crystal; functional; nearest surface Ir distance from adsorbate O [Å]; nearest surface Ir distance from adsorbate C [Å]; adsorbate O–C bond length [Å]; intramolecular C–C bond length of the adsorbed species [Å]; adsorbate C–H bond length [Å]
OCCH2CO adsorbate on Ir(100); rev-vdW-DF2; 2.16; 1.98; 1.26; 1.52; 1.10